Simulation summary

otherwise H-saturated Si(001)(2×1) containing rebonded SB steps, reaction H2O(g) → OH* + H* (dissociative adsorption) at the two atoms of the upper terrace's last dimer (bare Si and bare Si), 4.73 nm² surface cell; rev-vdW-DF2//r2SCAN+rVV10 (remark: r2SCAN+rVV10 missed its lab check on barriers); activation barrier (from the adsorbed state) 0.18 eV; transition-state energy (relative to the separated reactants) -0.41 eV; reverse barrier 2.06 eV
methylated amorphous SiO2 (a model of SiOCH), with 2.8 Si-CH3 and 1.4 OH per nm², reaction OH* + CF3COOH → O2CCF3* + H2O, 1.45 nm² cell; optB88-vdW//r2SCAN+rVV10 (remark: r2SCAN+rVV10 missed its lab check on barriers; one patch of a glass that a learned potential made; the slab may have a lower form); activation barrier (from the adsorbed state) 1.03 eV; transition-state energy (relative to the separated reactants) 0.15 eV